{"compound": "Pa-3 MgSe2(110) on F-43m GaN(110), fit 2", "method": "r²SCAN+rVV10 with HSE06 band edges", "valence band lineup (film measured from the substrate) [eV]": 1.12, "conduction band lineup (film measured from the substrate) [eV]": 0.785}
{"compound": "rhombohedral KYS2(0001)/fluorite ThO2(111) interface", "method": "r²SCAN+rVV10 with HSE06 band edges", "valence band lineup (film measured from the substrate) [eV]": 4.54, "conduction band lineup (film measured from the substrate) [eV]": 1.76}
{"compound": "α-Bi2Ti4O11(20-1)/cubic CaF2(111) interface, lattice match 2", "method": "r²SCAN+rVV10 with HSE06 band edges", "valence band lineup (film measured from the substrate) [eV]": 3.02, "conduction band lineup (film measured from the substrate) [eV]": -2.92}
{"compound": "rock-salt MgO(100)/half-Heusler HoNiSb(100) interface", "method": "r²SCAN+rVV10 with HSE06 band edges", "remark": "4f levels left out", "valence band lineup (film measured from the substrate) [eV]": -3.81, "conduction band lineup (film measured from the substrate) [eV]": 2.47}
{"compound": "Pnma Mg2SiO4(010) on Ia-3 Sc2O3(100)", "method": "r²SCAN+rVV10 with HSE06 band edges", "valence band lineup (film measured from the substrate) [eV]": -1.00, "conduction band lineup (film measured from the substrate) [eV]": 0.0932}
{"compound": "cubic K2O(111)/cubic K2PdCl6(111) interface", "method": "r²SCAN+rVV10 with HSE06 band edges", "valence band lineup (film measured from the substrate) [eV]": 1.20, "conduction band lineup (film measured from the substrate) [eV]": 2.28}
{"compound": "orthorhombic Si2N2O(110)/orthorhombic Sr2Ge(100) interface", "method": "r²SCAN+rVV10 with HSE06 band edges", "valence band lineup (film measured from the substrate) [eV]": -3.46, "conduction band lineup (film measured from the substrate) [eV]": 2.40}
{"compound": "P63mc ZnS(10-10) on F-43m AlAs(110)", "method": "r²SCAN+rVV10 with HSE06 band edges", "valence band lineup (film measured from the substrate) [eV]": -0.651, "conduction band lineup (film measured from the substrate) [eV]": 0.810}
{"compound": "hexagonal ZnS(10-10) [4H polytype]/orthorhombic Ag3PS4(010) interface", "method": "r²SCAN+rVV10 with HSE06 band edges", "valence band lineup (film measured from the substrate) [eV]": -0.482, "conduction band lineup (film measured from the substrate) [eV]": 0.663}
{"compound": "hexagonal K3P(10-10)/cubic Si(111) interface", "method": "r²SCAN+rVV10 with HSE06 band edges", "valence band lineup (film measured from the substrate) [eV]": -0.00723, "conduction band lineup (film measured from the substrate) [eV]": -0.250}
{"compound": "tetragonal InGaP2(100) [zincblende (110)]/orthorhombic SrSnO3(001) interface", "method": "r²SCAN+rVV10 with HSE06 band edges", "valence band lineup (film measured from the substrate) [eV]": 2.58, "conduction band lineup (film measured from the substrate) [eV]": 0.789}
{"compound": "rhombohedral NaLuS2(10-14)/cubic CaF2(110) interface, lattice match 2", "method": "r²SCAN+rVV10 with HSE06 band edges", "valence band lineup (film measured from the substrate) [eV]": 4.50, "conduction band lineup (film measured from the substrate) [eV]": -1.75}
{"compound": "Fd-3m Si(111) on R-3m Ba3As2O8(0001)", "method": "r²SCAN+rVV10 with HSE06 band edges", "valence band lineup (film measured from the substrate) [eV]": 1.60, "conduction band lineup (film measured from the substrate) [eV]": -3.55}
{"compound": "P-3m1 Sm2O2Se(01-11) on P42/mnm SnO2(100)", "method": "r²SCAN+rVV10 with HSE06 band edges", "remark": "4f levels left out", "valence band lineup (film measured from the substrate) [eV]": 2.76, "conduction band lineup (film measured from the substrate) [eV]": 2.88}
{"compound": "orthorhombic Sr3As4(010)/tetragonal SnO2(101) interface", "method": "r²SCAN+rVV10 with HSE06 band edges", "valence band lineup (film measured from the substrate) [eV]": 3.11, "conduction band lineup (film measured from the substrate) [eV]": 1.38}
{"compound": "I4/mmm OsAl2(001) on F-43m InSb(110)", "method": "r²SCAN+rVV10 with HSE06 band edges", "valence band lineup (film measured from the substrate) [eV]": -0.608, "conduction band lineup (film measured from the substrate) [eV]": 0.337}